Relaxed structures from a DFT study of Cr on Al's site at the threading screw (c-type) dislocation in AlN (P63mc)

They can include metastable forms and reference structures, such as a clean host or a free molecule. Learned potentials proposed many of the starting structures, and made any amorphous part.

The defect in the dipole's cell (Al335CrN336, charge -2, net moment 3 μB), relaxed in r2SCAN:
672
Lattice="17.0646 -18.8737 2.4891 20.2065 18.8737 -2.4891 0 0 9.9566" pbc="T T T"
N 26.641 11.692 -1.41
N 15.872 14.297 -1.358
N 17.388 11.654 -1.337
N 20.46 11.689 -1.201
N 23.55 11.697 -1.229
N 18.903 14.404 -1.086
Al 14.235 9.882 -1.033
N 21.999 14.405 -1.034
Al 26.668 9.886 -0.869
Al 15.807 7.217 -0.83
Al 25.117 7.192 -0.753
Al 17.357 9.876 -0.769
Al 15.804 12.535 -0.833
N 20.425 17.109 -0.765
Al 18.908 7.184 -0.652
Al 20.454 9.885 -0.654
Al 23.559 9.889 -0.688
Al 25.112 12.581 -0.666
Al 17.357 4.5 -0.563
Al 22.014 7.185 -0.627
Al 18.892 12.585 -0.619
Al 22 12.586 -0.565
Al 20.466 4.49 -0.477
Al 23.584 4.484 -0.539
Al 17.308 15.269 -0.491
Al 20.431 15.277 -0.368
N 34.364 1.814 -0.206
N 4.904 4.503 -0.096
Al 1.781 0.882 0.114
Al 4.882 0.882 0.107
N 7.973 4.606 0.103
Al 26.577 -0.95 0.227
Al 14.129 -0.92 0.2
Al 35.937 0.877 0.174
N 31.226 1.873 0.152
N 9.328 2.067 0.178
N 32.851 4.546 0.24
Al 7.929 0.927 0.262
Al 32.778 0.871 0.347
N 9.594 7.194 0.4
Al 15.778 -3.575 0.496
Al 25.097 -3.601 0.49
Al 6.443 3.594 0.492
N 11.153 9.873 0.531
N 29.773 -4.557 0.615
N 11.068 -4.49 0.61
N 11.156 4.492 0.59
Al 29.652 -1.49 0.663
Al 11.062 1.5 0.675
N 29.717 4.532 0.681
Al 12.671 -3.52 0.83
Al 7.975 6.344 0.81
N 12.71 7.191 0.754
Al 26.609 -6.357 0.868
Al 28.086 -3.795 0.892
Al 31.325 3.572 0.941
Al 9.443 3.766 0.888
N 28.186 7.209 0.88
N 14.262 9.882 0.867
N 12.874 1.955 1.041
N 26.632 9.887 1.03
N 7.974 -4.479 1.068
N 31.444 -1.982 1.067
N 14.285 4.545 1.093
N 26.609 4.512 1.095
N 15.821 7.199 1.071
N 25.08 7.198 1.143
N 17.372 9.881 1.129
N 15.831 12.564 1.058
Al 11.133 -6.276 1.188
N 9.553 -1.736 1.235
N 28.169 1.797 1.162
Al 11.118 6.298 1.164
N 18.908 7.173 1.248
N 20.455 9.891 1.247
N 23.541 9.9 1.212
N 25.089 12.601 1.236
Al 9.572 -8.981 1.328
Al 29.742 -6.312 1.254
N 17.353 4.466 1.337
Al 29.78 6.295 1.29
N 21.998 7.182 1.274
Al 12.676 8.994 1.307
N 18.911 12.604 1.28
N 21.997 12.604 1.335
N 4.894 -4.471 1.359
N 20.451 4.466 1.425
N 23.547 4.474 1.364
Al 14.228 11.692 1.45
N 17.347 15.317 1.399
Al 9.561 -3.617 1.525
N 6.417 -1.772 1.542
N 25.088 1.771 1.533
Al 28.202 3.631 1.532
Al 28.221 8.989 1.472
N 20.442 15.305 1.529
Al 8.013 -6.296 1.561
Al 31.335 -3.703 1.59
N 15.778 1.745 1.575
Al 12.707 3.678 1.558
Al 14.24 6.34 1.57
Al 26.661 6.303 1.63
Al 15.791 9.003 1.613
N 3.333 -1.767 1.688
N 34.338 -1.748 1.696
N 18.891 1.763 1.66
N 22.001 1.764 1.659
Al 25.104 8.986 1.719
Al 17.344 11.68 1.743
Al 26.649 11.656 1.674
Al 15.738 14.39 1.711
Al 17.341 6.292 1.807
Al 18.899 8.981 1.797
Al 22.002 8.986 1.833
Al 23.549 11.685 1.849
Al 6.458 -3.607 1.929
Al 15.78 3.604 1.91
Al 25.123 3.6 1.934
Al 20.453 6.285 1.905
Al 23.56 6.288 1.85
Al 20.442 11.687 1.875
N 17.311 -0.932 1.987
N 20.431 -0.928 1.967
N 23.527 -0.939 1.984
N 1.781 0.924 2.015
N 4.888 0.93 2.013
Al 29.469 0.888 2.021
Al 18.862 14.391 1.989
Al 21.986 14.382 2.042
Al 3.342 -3.599 2.092
N 14.104 -0.975 2.12
N 26.547 -0.949 2.083
N 7.937 0.942 2.128
N 35.93 0.928 2.069
Al 18.896 3.596 2.066
Al 22.011 3.593 2.073
Al 7.867 -0.883 2.24
Al 10.66 -0.713 2.213
Al 14.147 0.946 2.185
Al 26.601 0.884 2.185
N 18.879 -3.612 2.254
N 21.992 -3.618 2.261
N 29.483 -0.836 2.317
Al 17.33 0.909 2.33
Al 23.563 0.903 2.325
N 32.739 0.935 2.259
Al 20.401 17.074 2.3
N 18.859 -14.377 2.351
N 20.433 -6.297 2.435
N 15.76 -3.615 2.391
N 25.103 -3.632 2.396
Al 32.607 -1.012 2.399
Al 1.767 -0.911 2.401
Al 4.872 -0.911 2.354
Al 35.895 -0.917 2.415
Al 20.452 0.906 2.353
N 10.968 1.003 2.438
N 6.464 3.619 2.398
N 15.741 -14.369 2.453
N 17.314 -11.684 2.53
N 20.422 -11.681 2.494
N 18.875 -8.988 2.526
N 17.324 -6.295 2.495
N 23.546 -6.311 2.522
N 23.518 -11.653 2.608
N 15.772 -8.99 2.643
N 21.98 -8.983 2.552
N 14.208 -11.656 2.711
N 25.099 -9.004 2.727
N 14.214 -6.329 2.699
N 12.641 -3.674 2.735
N 28.194 -3.691 2.745
Al 15.752 -1.765 2.728
Al 18.883 -1.781 2.657
Al 21.992 -1.785 2.662
Al 3.331 1.778 2.695
N 9.547 3.693 2.748
N 8.02 6.321 2.71
N 26.649 -6.334 2.767
Al 25.074 -1.789 2.765
Al 34.356 1.745 2.839
Al 6.42 1.784 2.788
N 31.309 3.727 2.83
Al 17.303 -15.3 2.902
Al 20.408 -15.298 2.873
N 12.647 -8.976 2.899
Al 20.44 -4.478 2.905
Al 18.869 -12.6 3.048
N 11.083 -11.657 3.011
Al 17.338 -4.475 2.967
Al 23.546 -4.486 2.978
Al 28.146 -1.819 2.982
Al 4.896 4.482 2.98
Al 14.199 -15.302 3.08
Al 21.964 -12.59 3.089
Al 20.427 -9.888 3.113
Al 18.887 -7.183 3.072
Al 21.983 -7.178 3.092
N 11.086 -6.29 3.09
Al 9.486 1.85 3.057
N 11.158 6.271 3.065
Al 15.768 -12.597 3.156
Al 17.334 -9.897 3.156
Al 23.515 -9.873 3.222
N 9.535 -8.975 3.226
Al 15.796 -7.197 3.201
N 29.77 -6.309 3.151
Al 14.248 -4.53 3.182
Al 26.633 -4.513 3.248
Al 7.97 4.521 3.234
N 29.738 6.318 3.189
N 12.713 8.964 3.207
Al 14.233 -9.88 3.34
Al 25.079 -7.198 3.264
Al 12.729 -1.95 3.317
Al 32.896 4.551 3.295
N 14.274 11.665 3.349
Al 12.675 -12.568 3.403
N 9.421 -3.719 3.394
N 31.351 -3.659 3.419
Al 31.388 1.987 3.416
N 28.072 3.746 3.413
N 28.192 9.003 3.371
Al 26.634 -9.883 3.467
Al 12.682 -7.191 3.488
N 7.955 -6.322 3.462
N 12.675 3.524 3.456
N 14.254 6.267 3.464
N 26.609 6.34 3.532
Al 9.565 7.191 3.47
N 15.814 8.969 3.511
Al 11.124 -9.884 3.636
Al 28.192 -7.192 3.566
N 25.081 9.001 3.619
Al 11.129 9.89 3.611
N 17.379 11.668 3.639
N 26.634 11.678 3.574
N 15.855 14.374 3.61
Al 11.102 -4.504 3.676
Al 29.765 -4.475 3.715
N 29.648 1.446 3.71
Al 11.074 4.495 3.687
N 17.354 6.263 3.706
N 18.913 8.967 3.696
N 22 8.982 3.735
N 23.548 11.701 3.75
Al 9.566 -7.2 3.847
N 6.422 -3.573 3.838
N 10.96 -1.372 3.805
N 15.794 3.56 3.801
N 25.077 3.576 3.843
Al 29.752 4.503 3.751
N 20.451 6.267 3.805
N 23.539 6.277 3.753
Al 12.666 7.19 3.843
N 20.459 11.687 3.777
Al 28.218 7.204 3.95
Al 14.231 9.887 3.944
N 18.915 14.394 3.891
N 22.006 14.405 3.944
N 3.331 -3.57 3.991
N 26.583 0.865 4.044
N 18.895 3.568 3.964
N 21.991 3.567 3.973
N 7.892 -0.868 4.085
N 14.14 0.867 4.1
Al 14.207 4.488 4.147
Al 15.783 7.19 4.147
Al 26.661 9.88 4.113
Al 15.796 12.577 4.114
Al 7.961 -4.59 4.183
Al 9.28 -2.051 4.218
N 17.322 0.875 4.223
N 23.539 0.87 4.226
Al 27.994 2.039 4.194
Al 26.62 4.582 4.218
Al 25.095 7.216 4.228
Al 17.344 9.879 4.203
N 20.464 17.109 4.204
N 1.77 -0.879 4.299
N 4.865 -0.878 4.253
N 35.913 -0.872 4.305
N 32.702 -0.806 4.325
N 20.441 0.877 4.252
Al 12.486 1.772 4.262
Al 18.894 7.183 4.323
Al 20.448 9.885 4.324
Al 23.552 9.897 4.291
Al 25.112 12.584 4.312
Al 4.889 -4.5 4.437
Al 17.326 4.49 4.412
Al 23.555 4.494 4.443
Al 22.002 7.189 4.352
Al 18.894 12.58 4.358
Al 22 12.587 4.413
Al 20.448 4.49 4.501
Al 17.343 15.274 4.47
N 15.817 -1.821 4.623
N 18.907 -1.81 4.556
N 22.024 -1.813 4.563
N 3.361 1.806 4.595
Al 15.725 1.802 4.596
Al 20.445 15.277 4.603
Al 6.417 -1.808 4.678
N 25.172 -1.817 4.668
Al 34.276 -1.779 4.71
Cr 30.655 -1.265 4.724
N 6.501 1.805 4.689
Al 18.883 1.803 4.729
Al 22.006 1.799 4.739
Al 25.112 1.793 4.65
N 34.416 1.834 4.738
N 17.304 -15.265 4.802
N 20.417 -15.264 4.774
N 20.453 -4.499 4.806
Al 3.322 -1.806 4.771
N 18.873 -12.58 4.948
N 17.341 -4.503 4.867
N 23.578 -4.506 4.881
N 28.38 -1.869 4.852
N 9.682 1.851 4.914
N 4.927 4.494 4.883
N 14.186 -15.263 4.976
N 21.982 -12.574 4.99
N 20.436 -9.885 5.014
N 18.89 -7.193 4.973
N 22.001 -7.19 4.993
Al 20.468 -0.886 5.044
N 15.759 -12.574 5.056
N 17.33 -9.894 5.056
N 23.543 -9.88 5.121
N 15.794 -7.218 5.1
N 14.273 -4.606 5.078
N 26.705 -4.521 5.14
N 12.919 -2.066 5.148
Al 17.365 -0.882 5.059
Al 23.594 -0.886 5.068
Al 1.793 0.882 5.092
Al 4.915 0.879 5.095
Al 35.953 0.879 5.145
N 8.048 4.508 5.124
Al 17.281 -17.1 5.211
N 14.215 -9.864 5.239
N 25.116 -7.208 5.161
Al 14.318 -0.926 5.226
Al 26.811 -0.928 5.151
Al 8.112 0.922 5.191
N 32.894 4.624 5.193
N 12.659 -12.517 5.295
Al 18.905 -3.577 5.333
Al 22.015 -3.58 5.338
Al 32.888 0.913 5.344
N 31.515 2.093 5.254
Al 18.859 -14.4 5.429
N 26.669 -9.897 5.366
N 12.653 -7.192 5.39
N 9.607 7.182 5.368
Al 15.756 -14.402 5.531
N 11.094 -9.871 5.536
N 28.241 -7.212 5.464
Al 20.445 -6.276 5.513
Al 15.804 -3.592 5.458
Al 25.129 -3.582 5.482
Al 6.467 3.576 5.486
N 11.156 9.864 5.509
Al 17.328 -11.699 5.608
Al 20.422 -11.69 5.572
Al 18.886 -8.985 5.603
Al 21.981 -8.976 5.633
Al 17.35 -6.282 5.57
Al 23.551 -6.278 5.603
N 11.092 -4.49 5.575
N 29.842 -4.499 5.626
N 11.176 4.492 5.58
Al 23.511 -11.672 5.695
Al 15.8 -8.996 5.724
N 9.539 -7.187 5.748
Al 11.188 -1.495 5.653
Al 29.836 1.273 5.683
N 29.724 4.537 5.654
N 12.706 7.178 5.74
Al 14.238 -11.665 5.787
Al 25.087 -8.987 5.805
Al 14.274 -6.341 5.792
Al 26.656 -6.289 5.837
Al 28.247 -3.528 5.809
Al 9.574 3.525 5.808
Al 8.014 6.289 5.781
N 14.265 9.866 5.843
Al 12.806 -3.762 5.864
N 28.183 7.224 5.85
Al 12.681 -8.986 5.976
N 9.375 -1.952 6.029
N 28.039 1.919 6.015
Al 31.404 3.752 5.979
N 14.273 4.48 6.03
N 15.816 7.178 6.043
N 26.642 9.91 6.012
N 15.854 12.522 6.013
Al 11.123 -11.673 6.095
N 7.964 -4.543 6.088
N 26.62 4.543 6.119
N 25.082 7.212 6.128
N 17.376 9.862 6.101
Al 11.131 -6.293 6.154
Al 29.754 -6.272 6.225
N 12.692 1.739 6.197
Al 11.115 6.279 6.154
N 18.911 7.168 6.224
N 20.459 9.888 6.226
N 23.545 9.906 6.191
N 25.101 12.612 6.212
Al 9.574 -8.985 6.303
N 4.896 -4.466 6.337
N 17.354 4.469 6.315
N 23.552 4.47 6.343
Al 29.773 6.312 6.255
N 22.002 7.181 6.254
Al 12.678 8.982 6.285
N 18.92 12.592 6.26
N 22.006 12.604 6.313
N 20.456 4.466 6.402
Al 14.242 11.666 6.423
N 17.383 15.299 6.376
Al 9.541 -3.672 6.547
Al 31.354 -3.582 6.548
N 31.465 -1.729 6.545
N 15.826 1.772 6.5
Al 12.685 3.62 6.489
Al 14.235 6.297 6.524
Al 28.226 9.002 6.45
N 20.465 15.302 6.503
Al 8.009 -6.335 6.563
N 34.48 -1.766 6.607
N 6.47 -1.744 6.574
N 25.127 1.739 6.551
N 18.909 1.766 6.631
N 22.016 1.761 6.641
Al 28.215 3.639 6.57
Al 26.664 6.328 6.626
Al 15.791 8.984 6.586
N 3.358 -1.764 6.672
Al 25.111 9.001 6.7
Al 17.361 11.649 6.721
Al 26.672 11.69 6.651
Al 15.845 14.274 6.72
Al 17.343 6.291 6.785
Al 23.566 6.287 6.829
Al 18.904 8.973 6.774
Al 22.008 8.986 6.812
Al 23.561 11.691 6.827
Al 6.466 -3.602 6.908
N 20.464 -0.928 6.945
Al 15.787 3.608 6.887
Al 25.134 3.589 6.911
Al 20.457 6.284 6.883
Al 20.453 11.681 6.855
N 17.358 -0.931 6.964
N 23.587 -0.94 6.963
N 1.807 0.926 6.994
N 4.931 0.931 6.991
Al 18.903 3.597 7.04
Al 18.896 14.376 6.97
Al 22.006 14.38 7.021
N 17.305 -17.064 7.111
Al 3.351 -3.597 7.073
N 26.798 -1.007 7.068
N 14.313 -0.94 7.091
N 35.965 0.933 7.054
N 8.14 0.975 7.112
Al 22.019 3.591 7.053
N 18.896 -3.612 7.234
N 22.01 -3.619 7.237
Al 8.101 -0.944 7.179
Al 11.573 0.73 7.176
Al 14.372 0.887 7.199
Al 26.761 0.912 7.154
N 32.882 0.966 7.226
N 18.869 -14.378 7.33
Al 4.916 -0.909 7.335
Al 33.011 -0.881 7.314
Al 30.271 -0.525 7.266
Al 17.369 0.911 7.304
Al 20.469 0.906 7.332
Al 23.589 0.901 7.311
Al 20.453 17.065 7.292
N 15.755 -14.361 7.431
N 20.442 -6.3 7.414
N 15.784 -3.617 7.364
N 25.129 -3.635 7.376
N 11.287 -0.987 7.405
Al 1.799 -0.91 7.378
Al 35.978 -0.914 7.395
N 6.485 3.614 7.381
N 17.322 -11.681 7.508
N 20.432 -11.686 7.473
N 18.882 -8.99 7.504
N 21.99 -8.992 7.532
N 17.334 -6.297 7.471
N 23.555 -6.309 7.503
N 23.542 -11.684 7.592
N 15.78 -8.982 7.623
Al 18.913 -1.781 7.638
Al 22.025 -1.785 7.636
N 14.225 -11.631 7.686
N 25.104 -9.012 7.702
N 26.665 -6.351 7.726
N 14.23 -6.315 7.693
N 12.7 -3.688 7.723
N 28.248 -3.699 7.714
Al 15.826 -1.782 7.748
Al 25.16 -1.779 7.699
N 29.784 1.173 7.732
Al 3.358 1.779 7.669
Al 6.491 1.766 7.724
N 9.603 3.675 7.714
N 8.032 6.328 7.673
Al 20.421 -15.3 7.85
Al 34.413 1.787 7.85
Al 17.312 -15.298 7.879
N 12.65 -8.966 7.876
Al 17.352 -4.48 7.942
Al 20.454 -4.479 7.883
N 31.337 3.74 7.851
Al 14.208 -15.284 8.043
Al 18.876 -12.6 8.026
N 11.09 -11.642 7.997
Al 23.56 -4.482 7.96
Al 12.76 -1.842 8.026
Al 4.907 4.474 7.961
Al 15.776 -12.588 8.131
Al 21.975 -12.599 8.07
Al 17.339 -9.894 8.135
Al 20.433 -9.892 8.091
Al 18.894 -7.184 8.051
Al 21.991 -7.183 8.07
N 11.091 -6.265 8.056
N 29.786 -6.332 8.123
N 11.162 6.289 8.057
Al 23.527 -9.891 8.197
N 9.539 -8.955 8.205
Al 15.807 -7.192 8.188
Al 25.088 -7.205 8.233
Al 14.277 -4.514 8.209
Al 26.651 -4.536 8.184
Al 31.348 1.909 8.229
Al 7.997 4.531 8.162
N 29.739 6.317 8.155
N 12.715 8.97 8.185
Al 14.241 -9.863 8.32
Al 28.199 -1.961 8.278
Al 9.511 1.953 8.301
Al 32.918 4.545 8.308
N 28.194 8.998 8.35
N 14.275 11.654 8.325
Al 12.702 -12.523 8.387
Al 26.637 -9.896 8.442
N 31.447 -3.765 8.433
N 9.572 -3.517 8.446
N 12.825 3.72 8.359
N 14.294 6.32 8.425
Al 12.686 -7.18 8.461
Al 28.196 -7.205 8.542
N 7.995 -6.263 8.458
N 28.202 3.576 8.466
N 26.644 6.294 8.52
Al 9.565 7.19 8.453
N 15.827 8.982 8.486
Al 11.125 -9.869 8.616
Al 11.144 4.505 8.646
N 25.094 8.99 8.598
Al 11.125 9.875 8.589
Al 11.174 -4.486 8.672
Al 29.782 -4.534 8.686
Al 29.796 4.521 8.746
N 17.368 6.27 8.687
N 23.552 6.269 8.729
N 18.922 8.965 8.675
N 22.006 8.979 8.712
Al 9.583 -7.18 8.838
N 6.453 -3.558 8.799
N 29.891 -1.327 8.8
N 11.282 1.378 8.778
N 15.825 3.573 8.797
N 25.105 3.558 8.803
N 20.463 6.266 8.783
Al 12.683 7.2 8.81
N 18.916 3.568 8.94
Al 28.228 7.199 8.938
N 3.353 -3.57 8.971
N 14.348 0.87 9.047
N 22.011 3.567 8.952
Al 8.041 -4.483 9.142
N 8.106 -0.865 9.096
N 26.742 0.84 9.06
Al 28.451 1.754 9.148
Al 14.286 4.591 9.146
Al 31.558 -2.048 9.189
N 4.924 -0.876 9.228
N 32.975 -0.854 9.165
N 17.376 0.877 9.203
N 20.466 0.877 9.231
N 23.58 0.869 9.205
Al 12.962 2.053 9.185
Al 26.688 4.493 9.167
Al 9.759 -1.77 9.262
N 1.806 -0.88 9.278
N 35.984 -0.881 9.298
Al 4.921 -4.489 9.413
N 18.875 -1.809 9.539
N 21.985 -1.818 9.534
Al 6.521 -1.801 9.595
N 25.062 -1.843 9.59
N 3.338 1.809 9.569
N 6.428 1.822 9.62
Al 15.826 1.809 9.635
Al 25.197 1.787 9.586
N 20.429 -15.264 9.75
Al 3.365 -1.805 9.743
N 15.738 -1.805 9.65
Al 18.918 1.805 9.715
Al 22.036 1.799 9.714
N 17.316 -15.259 9.78
N 17.314 -4.495 9.845
N 20.434 -4.5 9.783
Al 34.414 -1.808 9.753
N 14.206 -15.243 9.949
N 18.875 -12.577 9.927
N 23.546 -4.517 9.86
N 12.557 -1.85 9.883
N 15.764 -12.564 10.033
N 21.984 -12.581 9.969
N 17.323 -9.883 10.035
N 20.431 -9.887 9.992
N 18.877 -7.189 9.952
N 21.987 -7.195 9.97
Al 17.325 -0.88 10.048
Al 20.443 -0.886 10.023
Al 23.54 -0.891 10.036
N 23.534 -9.891 10.095
N 15.769 -7.188 10.085
N 25.085 -7.245 10.133
N 26.603 -4.646 10.078
N 14.194 -4.507 10.1
N 27.935 -2.132 10.101
Al 17.307 -17.093 10.19
N 14.212 -9.857 10.219
N 12.667 -12.52 10.285
N 26.663 -9.904 10.344
Al 18.887 -3.576 10.311
Al 21.994 -3.581 10.316
Al 18.869 -14.397 10.407
N 12.639 -7.182 10.359
N 28.221 -7.234 10.445
Al 15.77 -14.389 10.507
Al 20.423 -11.691 10.55
N 11.093 -9.866 10.514
Al 20.436 -6.276 10.491
Al 17.329 -11.69 10.586
Al 18.882 -8.982 10.582
Al 21.976 -8.98 10.608
Al 17.337 -6.274 10.552
Al 23.536 -6.289 10.576
Al 23.514 -11.679 10.665
Al 15.79 -8.978 10.703
N 9.541 -7.179 10.735
Al 14.242 -11.66 10.771
Al 25.073 -9.008 10.783
Al 14.233 -6.286 10.764
Al 12.678 -8.975 10.955
Al 11.125 -11.669 11.068
N 17.29 -17.063 12.091
